P-4m2 AlInAs2(100) [zincblende (110)] on F-43m GaAs(110); r2SCAN+rVV10 (remark: not checked against measurements); valence band offset of AlInAs2 with respect to GaAs -0.10 eV; conduction band offset of AlInAs2 with respect to GaAs 0.11 eV
trigonal La2O3(0001)/monoclinic ZnSiO3(100); r2SCAN+rVV10 with HSE06 band edges; valence band offset of La2O3 with respect to ZnSiO3 1.18 eV; conduction band offset of La2O3 with respect to ZnSiO3 0.91 eV
orthorhombic ScAlN2(010) [wurtzite (10-10)]/SnSe(010) [Cmcm]; r2SCAN+rVV10 with HSE06 band edges; valence band offset of ScAlN2 with respect to SnSe -1.68 eV; conduction band offset of ScAlN2 with respect to SnSe 2.04 eV
trigonal La2O3(0001)/cubic BeS(110); r2SCAN+rVV10 with HSE06 band edges; valence band offset of La2O3 with respect to BeS -1.28 eV; conduction band offset of La2O3 with respect to BeS -0.08 eV
R-3m RbLuO2(10-14) on I4/mmm Sr2ZnN2(110); r2SCAN+rVV10 with HSE06 band edges; valence band offset of RbLuO2 with respect to Sr2ZnN2 -1.95 eV; conduction band offset of RbLuO2 with respect to Sr2ZnN2 1.60 eV
P-4m2 Ga2AsP(100) [zincblende (110)] on P-4m2 AlInP2(100) [zincblende (110)]; HSE06 (remark: not checked against measurements); valence band offset of Ga2AsP with respect to AlInP2 0.42 eV; conduction band offset of Ga2AsP with respect to AlInP2 0.00 eV
tetragonal AgAlS2(101)/tetragonal AgGaS2(101); r2SCAN+rVV10 with dielectric-dependent hybrid r2SCAN band edges (remark: not checked against measurements); valence band offset of AgAlS2 with respect to AgGaS2 -0.41 eV; conduction band offset of AgAlS2 with respect to AgGaS2 0.75 eV
trigonal ZrS2(0001)/rhombohedral AlF3(0001); r2SCAN+rVV10 with HSE06 band edges; valence band offset of ZrS2 with respect to AlF3 7.63 eV; conduction band offset of ZrS2 with respect to AlF3 -1.44 eV
chalcopyrite MgGeAs2(101)/chalcopyrite MgGeP2(101), lattice match 2; HSE06 (remark: this method missed its lab check); valence band offset of MgGeAs2 with respect to MgGeP2 0.54 eV; conduction band offset of MgGeAs2 with respect to MgGeP2 -0.02 eV
hexagonal InGaO3(0001)/hexagonal GaN(0001)A; r2SCAN+rVV10 with HSE06 band edges; valence band offset of InGaO3 with respect to GaN -0.39 eV; conduction band offset of InGaO3 with respect to GaN -0.30 eV
tetragonal Si3Ge(110) [diamond structure (100)]/tetragonal ZnSiAs2(100), lattice match 3; HSE06 (remark: not checked against measurements); valence band offset of Si3Ge with respect to ZnSiAs2 -0.07 eV; conduction band offset of Si3Ge with respect to ZnSiAs2 -0.93 eV
chalcopyrite CuInTe2(001)/cubic GaSb(100), lattice match 2; r2SCAN+rVV10 with dielectric-dependent hybrid r2SCAN band edges (remark: not checked against measurements); valence band offset of CuInTe2 with respect to GaSb -0.02 eV; conduction band offset of CuInTe2 with respect to GaSb 0.19 eV